Simulation summary

Formula; Space group; Theory; Remark; Result
C8H5N4NaO4; P-1; r2SCAN with spin–orbit coupling; The holes are so heavy that they may hop rather than move in bands, which the calculation assumes; carrier concentration n = p in the undoped material at 900 K 2e+16 cm^-3
open-framework elemental silicon (Si24); -; r2SCAN with spin–orbit coupling; The undoped crystal's own electrons and holes change the coefficient by 10 μV/K or more up to 10¹⁹ per cm³ at 900 K, and the second set's often at heavier doping and lower temperature too. Those values hang on the gap, and on giving electrons and holes the same relaxation time. r2SCAN usually makes a gap too narrow. HSE06 gives these bands a gap of 1.03 eV; "carrier concentration n = p in the undoped material at 600 K 6.2e+16 cm^-3; carrier concentration n = p in the undoped material at 900 K 1.1e+18 cm^-3"
orthorhombic B₂C₂Mg; No. 64; r2SCAN with spin–orbit coupling; The undoped crystal's own electrons and holes change the coefficient by 10 μV/K or more up to 10¹⁸ per cm³ at 900 K, and the second set's often at heavier doping and lower temperature too. Those values hang on the gap, and on giving electrons and holes the same relaxation time. r2SCAN usually makes a gap too narrow. HSE06 gives these bands a gap of 1.85 eV; "carrier concentration n = p in the undoped material at 600 K 6e+14 cm^-3; carrier concentration n = p in the undoped material at 900 K 8.8e+16 cm^-3"
YAlC; Cmcm; HSE06 with spin–orbit coupling; -; "carrier concentration n = p in the undoped material at 300 K 8.3e+20 cm^-3; carrier concentration n = p in the undoped material at 600 K 8.5e+20 cm^-3; carrier concentration n = p in the undoped material at 900 K 8.8e+20 cm^-3"